DFT results

formula  space group  method  remark  excess enthalpy over a mechanical mixture of F-43m ScIrRhGa and F-43m ScIrRhAl [meV/atom]
GaAl2Rh3Ir3Sc3  Imm2  AM05  doubtful: it includes the strain energy of another functional's geometry  -0.804